ZrPt4 (Imma) by r2SCAN meta-GGA => free-carrier plasma frequency 3.56 eV, vF,rms 3.78 ×10⁵ m/s, resistivity–mean free path product (ρλ) 16.0 ×10⁻¹⁶ Ω m², minimum plasma frequency 2.70 eV, maximum Drude plasma frequency 3.96 eV, best-axis ρλ 13.1 ×10⁻¹⁶ Ω m²
monoclinic Sr8RhAu2 (C2/m) by r2SCAN meta-GGA => stiffness coefficient c44 7.7 GPa, stiffness coefficient c55 14.1 GPa, stiffness coefficient c66 11.4 GPa, stiffness coefficient c15 -3.2 GPa, stiffness coefficient c25 1.4 GPa, stiffness coefficient c35 1.1 GPa
CrPdAu2 (Fm-3m) by r2SCAN meta-GGA => Fermi-level DOS including spin-orbit effects 0.44 per eV per atom
PbUNbO6 (P-31c) by r²SCAN+U shifted to the HSE06 gap => energy at which direct absorption first reaches 1 per micrometre 4.08 eV, theoretical E_onset − Eg 1.03 eV, energy at which direct absorption first reaches 10 per micrometre 4.59 eV, direct contribution to the absorption coefficient at 589 nm 0.00 per μm, ideal solar cell efficiency η (thickness L = 0.5 μm, direct absorption) 0.6 %